Calculated properties

Crystal; Symmetry; Functional; Lowest optical phonon at the zone centre (negative if imaginary) [cm⁻¹]
tetragonal Lu-Y compound LuY₄; I4/m; PET-OMAD-S (machine-learned potential); 79.48